Calculated properties

Task: estimate the PBE0 result for the vacancy-phosphorus pair (V$_{\mathrm{Hf}}$–P$_{\mathrm{Si}}$) in HfSiO$_{4}$ (hafnium orthosilicate) in #141 (remark: the host may rearrange around P_Si–v_Hf(+1); P_Si–v_Hf can rearrange into a lower defect).
Answer: transition level above valence band (+1/-1) 1.82 eV

Task: estimate the DFT-r2SCAN result for the oxygen-oxygen pair (O$_{\mathrm{N}}$–O$_{\mathrm{N}}$) in Si$_{2}$N$_{2}$O (disilicon dinitride oxide) in #36 (remark: the host may rearrange around O_N–O_N(0)).
Answer: transition level above valence band (+2/0) 2.48 eV

Task: estimate the r²SCAN with HSE06 band edges result for a substitutional carbon impurity at the nitrogen site (C$_{\mathrm{N}}$) in Al$_{7}$GaN$_{8}$ in #8 (Wyckoff site 2a, x = 0.81, y = 0, z = 1).
Answer: transition level above valence band (0/-1) 1.79 eV and transition level below conduction band (0/-1) 3.44 eV

Task: estimate the DFT-HSE06 result for a substitutional fluorine impurity at the selenium site (F$_{\mathrm{Se}}$) in CuBSe$_{2}$ in #33 (Wyckoff site 4a, x = 0.11, y = 0.14, z = 0.61).
Answer: transition level above valence band (+1/-1) 1.27 eV, transition level below conduction band (+1/-1) 1.34 eV, transition level above valence band (-1/-2) 2.13 eV and transition level below conduction band (-1/-2) 0.47 eV